Q: What does r2SCAN give for Hf₂ZrC₃ [P3̄m1, No. 164]?
A: The minimum over directions of the r2SCAN phonon-limited resistivity ρ at 300 K is 14.66 micro-ohm cm, the ratio of the largest to the smallest principal resistivity calculated with r2SCAN is 1.01, the phonon-limited resistivity at 77 K from the Ziman formula (r2SCAN) is 0.96 micro-ohm cm, the relative temperature coefficient of the electron-phonon resistivity, d(ln ρ)/dT, at 300 K is 0.508 % per K, the Drude mean free time of electrons at 300 K from the r2SCAN functional is 26.8 fs and the r2SCAN plasma frequency is 3.52 eV.